DFT results

WB6O12 [R-3] by DFT (r2SCAN) => theoretical density 2.73 g/cm3, formation energy ΔE_cp relative to the most competing phases 73 meV per atom, cohesive energy per atom 6.59 eV/atom
NaO2Y [R-3m, #166] by r²SCAN+rVV10 => theoretical density 4.39 g/cm3, cohesive energy per atom 5.88 eV/atom
S4SiTl2 [P-1, #2] by r²SCAN+rVV10 => theoretical density 5.17 g/cm3, formation energy ΔE_cp relative to the most competing phases 21 meV per atom, cohesive energy per atom 3.69 eV/atom
HfO4Sn [Cmmm, #65] by DFT (r2SCAN) => theoretical density 8.09 g/cm3, formation energy ΔE_cp relative to the most competing phases 26 meV per atom, cohesive energy per atom 6.31 eV/atom
CoMnO6Tl2 [R3, #146] by r²SCAN+U => theoretical density 9.07 g/cm3, formation energy ΔE_cp relative to the most competing phases 36 meV per atom
scheelite-type HfO4Si by DFT (r2SCAN) => theoretical density 7.71 g/cm3, formation energy ΔE_cp relative to the most competing phases 71 meV per atom, cohesive energy per atom 7.11 eV/atom [lab value: density = 7.76 g/cm³ (scheelite type)]
S2SiZn2 [P3m1, #156] by DFT (r2SCAN) => theoretical density 3.75 g/cm3, cohesive energy per atom 3.44 eV/atom
Nb6PbTe [P4/nmm, #129] by r²SCAN+rVV10 => theoretical density 8.85 g/cm3, formation energy ΔE_cp relative to the most competing phases 34 meV per atom, cohesive energy per atom 5.85 eV/atom, DOS at the Fermi level 0.94 per eV per atom
N4TaTi3 [I4/mmm, #139] by DFT (r2SCAN) => theoretical density 8.07 g/cm3, cohesive energy per atom 6.88 eV/atom, DOS at the Fermi level 0.427 per eV per atom
GaAlN2 [R3m] by DFT (r2SCAN) => theoretical density 4.75 g/cm3, formation energy ΔE_cp relative to the most competing phases 20 meV per atom, cohesive energy per atom 5.12 eV/atom
LaCrO3 [Pnma] by r²SCAN+U => theoretical density 6.73 g/cm3, formation energy ΔE_cp relative to the most competing phases -127 meV per atom [lab value: density = 6.74 g/cm³ (perovskite)]
Cd2MgSb2 [P-3m1, #164] by r²SCAN+rVV10 => theoretical density 6.22 g/cm3, formation energy ΔE_cp relative to the most competing phases 21 meV per atom, cohesive energy per atom 2.20 eV/atom, DOS at the Fermi level 0.14 per eV per atom
N2SnSr [R-3m, #166] by r²SCAN+rVV10 => theoretical density 6.79 g/cm3, formation energy ΔE_cp relative to the most competing phases 56 meV per atom
MnNiO2 [R-3m, #166] by r²SCAN+U => theoretical density 6.06 g/cm3, formation energy ΔE_cp relative to the most competing phases 11 meV per atom
CdP2 [I4_122, #98] by DFT (r2SCAN) => theoretical density 4.30 g/cm3, formation energy ΔE_cp relative to the most competing phases 20 meV per atom, cohesive energy per atom 2.80 eV/atom [lab value: CdP2 (tetragonal): density = 4.19 g/cm³]
LaN8Sr3Ti4 [P4mm, #99] by DFT (r2SCAN) => theoretical density 5.09 g/cm3, formation energy ΔE_cp relative to the most competing phases 26 meV per atom, cohesive energy per atom 5.76 eV/atom, DOS at the Fermi level 0.27 per eV per atom
V3Mo2Ge3 [P63/mcm] by DFT (PBEsol) => theoretical density 8.04 g/cm3, formation energy ΔE_cp relative to the most competing phases 202 meV per atom, DOS at the Fermi level 0.96 per eV per atom
MnPd6Tl [I4mm, #107] by DFT (r2SCAN) => theoretical density 11.83 g/cm3, formation energy ΔE_cp relative to the most competing phases 14 meV per atom, cohesive energy per atom 4.02 eV/atom, DOS at the Fermi level 0.67 per eV per atom
LiCuSb [P63mc] by DFT (r2SCAN) => theoretical density 5.89 g/cm3, formation energy ΔE_cp relative to the most competing phases 43 meV per atom, DOS at the Fermi level 0.56 per eV per atom
CdInKSb2 [Pnma, #62] by rev-vdW-DF2 => theoretical density 4.96 g/cm3, formation energy ΔE_cp relative to the most competing phases 27 meV per atom, DOS at the Fermi level 0.05 per eV per atom
AlNiSi [P4/nmm, #129] by DFT (r2SCAN) => theoretical density 4.56 g/cm3, formation energy ΔE_cp relative to the most competing phases 50 meV per atom, cohesive energy per atom 4.78 eV/atom, DOS at the Fermi level 0.31 per eV per atom
IrOs2Si4 [I4_1/a, #88] by DFT (r2SCAN) => theoretical density 11.06 g/cm3, formation energy ΔE_cp relative to the most competing phases 153 meV per atom, cohesive energy per atom 6.38 eV/atom, DOS at the Fermi level 0.55 per eV per atom
ordered Rb0.25K0.75HgSbTe2.5Se0.5 [P1, #1] by DFT (r2SCAN) => theoretical density 5.65 g/cm3, formation energy ΔE_cp relative to the most competing phases 5 meV per atom, cohesive energy per atom 2.30 eV/atom
AlGeMn [Imm2, #44] by DFT (r2SCAN) => theoretical density 6.02 g/cm3, formation energy ΔE_cp relative to the most competing phases 146 meV per atom, cohesive energy per atom 3.64 eV/atom, DOS at the Fermi level 0.29 per eV per atom [lab value: AlGeMn (tetragonal, P4/nmm): density = 5.65 g/cm³]